Simulation summary

crystal	space group	system	method	remark	result
Ba2SrAu6	#162	neutral interstitial oxygen, 27-site supercell	HSE06	doubtful: the average over energy may be far from the value at the Fermi level itself, and can even change the other way	DOS within ~0.4 eV of EF 0.234 states/eV per atom
Co2PtNi2Al5	#99	-	HSEsol	-	DOS within ~0.4 eV of EF 0.281 states/eV per atom
Mg4Au3As	#166	-	r2SCAN+SOC	-	DOS within ~0.4 eV of EF 0.260 states/eV per atom
MgAg14Al	#38	neutral silver-site vacancy (site 4 of 7), 32-site supercell	PBEsol	doubtful	DOS within ~0.4 eV of EF 0.306 states/eV per atom
Heusler FeCo2Ge	Fm-3m	Re substituting for Fe, 1 in 8	PBEsol	-	DOS within ~0.4 eV of EF 1.085 states/eV per atom; spin polarization near the Fermi level -65.27 %; net magnetic moment of the simulation cell (spin only) 42.08 Bohr magnetons; max. atomic spin moment ms 2.829 Bohr magnetons
Zr6MnIn2	P-62m	neutral Zr vacancy (14-fold site), 27-atom cell	PBEsol	-	DOS within ~0.4 eV of EF 1.028 states/eV per atom
NaMoCl6	#148	neutral antisite sodium on the molybdenum sublattice, 32-site supercell	PBEsol	-	DOS within ~0.4 eV of EF 0.616 states/eV per atom; spin polarization near the Fermi level -18.18 %; net magnetic moment of the simulation cell (spin only) 0.974 Bohr magnetons; max. atomic spin moment ms 0.128 Bohr magnetons
Ti4Co7Ge6	Im-3m	Zr substituting for Ti, 1 in 8	HSE06	-	DOS within ~0.4 eV of EF 0.579 states/eV per atom
RuCoPbO6	#149	-	optB88-vdW	-	DOS within ~0.4 eV of EF 0.556 states/eV per atom; spin polarization near the Fermi level 13.91 %; max. atomic spin moment ms 0.673 Bohr magnetons
Ti2Pd2Ni2InAl	#115	iron incorporated on the palladium sublattice, substituted fraction x = 1/8	r2SCAN	-	DOS within ~0.4 eV of EF 0.720 states/eV per atom
TaCo2P2	P-3m1	Cl substituting for P, 1 in 12	HSE06	-	DOS within ~0.4 eV of EF 0.357 states/eV per atom
VTiTaC3	#156	-	r2SCAN	-	DOS within ~0.4 eV of EF 0.340 states/eV per atom
Ti2Cr2C3N	#166	neutral titanium-site vacancy, 32-site supercell	r2SCAN+rVV10	-	DOS within ~0.4 eV of EF 0.368 states/eV per atom; spin polarization near the Fermi level 38.70 %; net magnetic moment of the simulation cell (spin only) 12.03 Bohr magnetons; max. atomic spin moment ms 1.836 Bohr magnetons
Ta2CN	#36	neutral tantalum-site vacancy, 32-site supercell	r2SCAN	-	DOS within ~0.4 eV of EF 0.425 states/eV per atom
TaRu5Al4	#2	-	r2SCAN	-	DOS within ~0.4 eV of EF 0.575 states/eV per atom
La4Sn3	#220	-	HSE06	-	DOS within ~0.4 eV of EF 0.397 states/eV per atom
SrFeRhAs2	#119	neutral strontium-site vacancy, 25-site supercell	PBEsol	-	DOS within ~0.4 eV of EF 0.500 states/eV per atom
CoPtGe2	#11	-	MS-B86bl	-	DOS within ~0.4 eV of EF 0.272 states/eV per atom
TiTaNb2Co12	#160	-	SG4	-	DOS within ~0.4 eV of EF 1.188 states/eV per atom
Au4In7Bi	P-43m	Sb substituting for Bi, 1 in 4	PBEsol	doubtful	DOS within ~0.4 eV of EF 0.312 states/eV per atom
CuAl3	#164	-	r2SCAN+rVV10	-	DOS within ~0.4 eV of EF 0.334 states/eV per atom
WPt9In2	#123	zinc incorporated on the platinum sublattice (site 1 of 4), 11.1% Zn substitution	PBEsol	-	DOS within ~0.4 eV of EF 0.655 states/eV per atom
TbIr3B2	#191	-	PBEsol	-	DOS within ~0.4 eV of EF 1.251 states/eV per atom; spin polarization near the Fermi level -73.12 %; max. atomic spin moment ms 5.901 Bohr magnetons
SrCa11	#123	-	r2SCAN	-	DOS within ~0.4 eV of EF 1.068 states/eV per atom
Ti2Ni2Ag	#127	-	r2SCAN+SOC	-	DOS within ~0.4 eV of EF 0.747 states/eV per atom
Sr2IrNi	#160	neutral strontium-site vacancy (site 2 of 2), 28-site supercell	BEEF-vdW	-	DOS within ~0.4 eV of EF 1.180 states/eV per atom; spin polarization near the Fermi level -13.42 %; net magnetic moment of the simulation cell (spin only) 2.166 Bohr magnetons; max. atomic spin moment ms 0.226 Bohr magnetons
PdNi2Ag3In9	#156	zinc incorporated on the silver sublattice (site 3 of 3), substituted fraction x = 1/9	HSE06	-	DOS within ~0.4 eV of EF 0.249 states/eV per atom
PdCu6	#166	neutral palladium-site vacancy, 28-site supercell	PBEsol	-	DOS within ~0.4 eV of EF 0.312 states/eV per atom
Ge3SiC	#8	nitrogen incorporated on the carbon sublattice (next to 3 Ge and 1 Si), substituted fraction x = 1/6	PBEsol	-	DOS within ~0.4 eV of EF 0.117 states/eV per atom
rock-salt InP	#225	tin incorporated on the phosphorus sublattice, substituted fraction x = 1/27	r2SCAN	doubtful	DOS within ~0.4 eV of EF 0.372 states/eV per atom
LaCu4AsP2	#129	neutral antisite copper on the lanthanum sublattice, 32-site supercell	PBEsol	-	DOS within ~0.4 eV of EF 0.249 states/eV per atom
Ti2Au	#139	neutral gold-site vacancy, 27-site supercell	HSE06	-	DOS within ~0.4 eV of EF 0.434 states/eV per atom